ordered In₀.₅Ga₀.₅Se (R3m, No. 160), sheet, 1 layer
functional: HSE06@PBE
remark: doubtful
E_vac − E_VBM: 6.3 eV

(010) ordered Ga₀.₅Al₀.₅N surface (Cm, No. 8), 6.3 Å film
functional: GGA-PBE
E_vac − E_VBM: 5.9 eV

BaTe, (110) film, about 10 Å thick, with Sr for the outermost Ba
functional: DFT-LDA
E_vac − E_VBM: 4.5 eV

(112̄0) HCdOCl surface (P6₃mc, No. 186), 7.3 Å film
functional: HSE06@PBE
E_vac − E_VBM: 8.4 eV

ordered W₀.₅Mo₀.₅Se₂, sheet
functional: GGA-PBEsol
E_vac − E_VBM: 5.2 eV

Bi₂Te₃ (bismuth(III) telluride), sheet
functional: r²SCAN
E_vac − E_VBM: 5.7 eV

cadmium palladium oxide (CdPdO₂) (Pmna, No. 53), (110) face, 3.5 Å film
functional: DFT-LDA
E_vac − E_VBM: 5.9 eV

PbBr₂ (lead dibromide) (P6₃mc, No. 186), sheet, 1 layer
functional: r²SCAN
E_vac − E_VBM: 7.3 eV

gamma-indium(II) selenide (R3m, No. 160), sheet, 3 layers
functional: PBE+D3(BJ)
E_vac − E_VBM: 5.5 eV

altaite (lead(II) telluride), (001) face, 6.4 Å film
functional: GGA-PBEsol
remark: doubtful: the k-points may have missed a band edge, or a crossing of bands
E_vac − E_VBM: 4.5 eV
lab value: PbTe (Fm-3m): ionisation energy = 5 eV (photoemission threshold)

(110) ordered Mg₀.₈Zn₀.₂O surface (C2/m, No. 12), 8.5 Å film
functional: GGA-PBEsol
E_vac − E_VBM: 5.1 eV

ordered Hf₀.₅Zr₀.₅STe, neutral Zr-on-Hf antisite (ZrHf) in a sheet, 36-atom cell
functional: GGA-PBEsol
remark: doubtful
E_vac − E_VBM: 4.6 eV

SnGeO4 (I41md), (110) surface, 9.2 Å film
functional: DFT-LDA
E_vac − E_VBM: 8.3 eV

(101̄0) wurtzite gallium(III) arsenide surface, 10.5 Å film
functional: DFT-LDA
E_vac − E_VBM: 5.1 eV
lab value: GaAs (F-43m): ionisation energy = 5.47 eV (vacuum-cleaved surface)

α-quartz SiO2 (P3221), (0001) surface, 11.0 Å film
functional: PBEsol+D3(BJ)
E_vac − E_VBM: 8.4 eV
lab value: SiO2 (amorphous): ionisation energy = 9.4 eV

hexagonal H₂CdO₂, sheet, 2 layers
functional: DFT-LDA
E_vac − E_VBM: 4.3 eV